Computed values

HSEsol+SOC gives MoIr3 (P63/mmc) a density of states within about 0.2 eV of the Fermi energy of 0.439 states/eV per atom.
HSE06 gives BaSrAuSb (F-43m) a theoretical direct band gap of 1.365 eV.
r2SCAN gives PbSnS2 (R-3m) (+0.5% biaxial strain in the (0001) plane) a lattice parameter a of 4.190 Å, a lattice parameter c of 20.32 Å, a crystallographic density Dx of 6.290 g/cm³, a mean NN distance of 2.937 Å, a minimum first-shell coordination distance d_min of Sn of 2.921 Å and a longest center-to-vertex distance in the Sn coordination polyhedron of 2.921 Å. Measurements on unstrained PbSnS2 (teallite, Pnma) find a density of 6.36 g/cm³ (measured specific gravity).
PBEsol gives Fr2AgAu5S4 (#2) a compression modulus of 11 GPa.